DFT results

We ran HSE06 on ordered HgSe0.25S0.75 in #31 and found that its theoretical minimum vertical gap between the valence and conduction bands is 0.30 eV and its theoretical fundamental gap including spin–orbit effects is 0.28 eV.
We ran HSE06 on aluminum monotelluride in #194 and found that its theoretical minimum vertical gap between the valence and conduction bands is 2.47 eV.